| crystal | symmetry | system | functional | remark | result |
|---|---|---|---|---|---|
| monoclinic Co1 Fe23 S47 Sb1 | #6 | - | HSE | - | computed band gap 1.92 eV |
| cubic Co2 In1 V1 | #225 | - | r²SCAN | - | volume 13.3 Å³ per atom |
| monoclinic Au9 N16 Ti24 (001) surface | #8 | - | r²SCAN | - | adsorption energy of whole H2O in r2SCAN -0.28 eV |
| cubic Co2 Ga1 Pa1 | #225 | - | r²SCAN | - | bulk modulus 147 GPa |
| TiRhSi | Pnma | (112) surface | r²SCAN | - | work function 4.52 eV |
| CuAu3 | I-43m | (310) surface | r²SCAN | - | work function 4.98 eV |
| In3SbTe4 | R-3m | - | r2SCAN+rVV10 | - | magnetic moment 0.00 μB per atom |
| tetragonal ordered In2Se2.5S0.5 | #119 | - | r2SCAN+rVV10 | - | volume 26.9 Å³ per atom |
| rhombohedral Cu1 Li2 Rb3 Sb2 | #166 | - | r2SCAN+rVV10 | - | volume 30.0 Å³ per atom |
| trigonal Ba6 Ca2 O18 Se3 Zn1 | #164 | - | HSE | - | formation energy -2.05 eV per atom |
| trigonal B1 H1 P1 | #156 | silicon-on-phosphorus substitution | a hydrogen-like model (on r2SCAN+rVV10's band mass) | a hydrogen-like estimate | dopant acceptor level above the valence-band top 0.25 eV; defect's deepest level, from the nearer band edge 0.25 eV |
| monoclinic Ga2 Ir1 Ni1 | #4 | - | r2SCAN+rVV10 | - | volume 13.3 Å³ per atom |
| orthorhombic MgSeO3 (magnesium selenite) | #62 | - | r²SCAN | - | density 4.42 g/cm³; energy above competing phases 37 meV/atom; cohesive energy 4.31 eV/atom |
| orthorhombic ordered TiGe0.5Si0.5 | #31 | - | r²SCAN | - | formation energy -0.70 eV per atom |
| La2Gd4O9 | C2/m | - | HSE | the magnetic order is undecided | largest atomic moment 6.87 μB; magnetisation 0.00 T; lead of parallel spins over the best other order -2 meV per magnetic atom |
| triclinic Cs1 Ge2 Pt1 Rb1 (011) surface | #2 | - | r2SCAN+rVV10 | - | surface energy 0.43 J/m² |
| rhombohedral Ca1 Pb1 Te2 | #166 | - | r2SCAN+rVV10 | - | volume 33.5 Å³ per atom |
| monoclinic Al1 N4 Na1 Si2 (010) surface | #7 | - | r2SCAN+rVV10 | - | semilocal ionisation energy 4.65 eV; semilocal electron affinity 0.75 eV |
| BaPuO3 | Pnma | - | HSE | - | computed least direct gap 2.81 eV; computed band gap with spin-orbit coupling 2.75 eV |
| orthorhombic La2 Mo2 O7 | #58 | - | r2SCAN+U | - | bulk modulus 136 GPa |
| orthorhombic As1 Mg3 N1 | #74 | - | HSE | - | computed band gap 2.28 eV |
| VAs | P63/mmc | - | r2SCAN+rVV10 | - | bulk modulus 113 GPa |
| monoclinic CaAlSiN3 (CASN) | #9 | (010) face | r²SCAN | - | surface energy 1.78 J/m² |
| triclinic Au1 Ba24 In16 P31 | #1 | carriers: holes | HSE06 without spin-orbit coupling, averaged at 300 K, over all directions | - | mean hole mass in HSE06 without spin-orbit coupling 2.39 mₑ |